Computed values

crystal, case, functional, remark, Bader charge on the attacked Nb atom [e], net Bader charge on the departing O [e], Bader charge on the S atom of the molecule [e], Bader charge on the transferred H atom [e]
amorphous-phase Nb2O5, "reaction Nb-O + H2S → Nb-SH + H-O of one molecule with one Nb-O bond, reaction product for a single bond of length 3.39 Å selected for low TS energy, target Nb bound to 5 O, departing O bound to 2 Nb at 113° and 134° from the bond", r²SCAN+rVV10, a learned potential made the glass; other bonds change too; the attacked bond doesn't fully break, 2.72, -1.26, -0.48, 0.67